Computed values

[r2SCAN+rVV10] Sc₂Se₃ [No. 62], (021) surface (remark: perhaps lowered by a distortion): surface energy = 0.73 J/m2
[r2SCAN] TmPd2Si [Pnma], (101) surface: surface energy = 1.51 J/m2